Calculated properties

Crystal	System	Functional	Remark	Result
H_O (one H on an O site) in amorphous In-Ga-Zn oxide with In:Ga:Zn = 2:3:1	n = 24 electron-trap sites, E_F = E_CBM	HISS	a learned potential made the glass; not checked against measurements	site fraction with stable q = +1 88 %; site fraction with stable q = -1 12 %
an O vacancy holding one H in amorphous In-Ga-Zn oxide (In:Ga:Zn = 2:1:3)	19 sampled sites that can trap electrons, Fermi level at the conduction band minimum	DFT-r2SCAN	a learned potential made the glass; not checked against measurements	site fraction with stable q = +1 100 %